We ran r2SCAN meta-GGA on Sc2O2Te (I4/mmm, no. 139) and found that its calculated electronic band gap is 0.37 eV.

We ran PBE+D3 on InBNP (P3m1, no. 156) (at 8 gigapascals) and found that its calculated electronic band gap is 0.00 eV.

When MgSeO (R3, no. 146) (in the MgTeO lattice) is calculated with HSE06@PBE, the calculated electronic band gap is 2.27 eV.

We ran HSE06@PBE on Cd4Zn2SSe5 (P3m1, no. 156) (-1% biaxial strain parallel to (0001)) and found that its calculated electronic band gap is 1.47 eV.

We ran HSE06 hybrid DFT on ordered ZnS0.5Se0.5 (P3m1, no. 156) (at 2 gigapascals) and found that its calculated electronic band gap is 2.85 eV.

We ran HSEsol on antiperovskite Fe3RhN (Pm-3m, no. 221) (-0.5% biaxial strain parallel to (001)) and found that its calculated electronic band gap is 0.00 eV.

We ran r2SCAN meta-GGA on MoSTe (R3m) (-2.4% biaxial strain in the (0001) plane) and found that its calculated electronic band gap is 0.69 eV.

When Cs2SnCdI6 (cesium tin cadmium iodide) (P4/m, no. 83) (+1.5% biaxial strain parallel to (100)) is calculated with HSE06@PBE, the calculated electronic band gap is 1.27 eV.